First-principles data

| formula | symmetry | system | functional | mean outward shift of the defect site's first shell of neighbours [Å] | largest shift of a host atom [Å] |
|---|---|---|---|---|---|
| Ti4N3 | I4/mmm | neutral Ti vacancy (5-fold site), 35-atom cell | r2SCAN meta-GGA | 0.079 | 0.084 |